[r2SCAN] rearranged form of amorphous InGaZnO4 with OH, then modified (added HCl: 5.2 per nm²), recoil ejection of H2O from the surface, kick along the outward normal to the group H2O as a whole, which has no covalent bonds to the surface and whose O lies 1.08 Å below the highest atom, 1.16 nm² cell at 0 K (remark: a learned potential made the glass): mean O-H bond length within the group (before the kick) = 0.97 Å, O-H distance at its nearest contact with the surface (before the kick) = 1.44 Å, total Bader charge of the group (before the kick) = 0.03 e, Bader charge of the kicked O (before the kick) = -1.36 e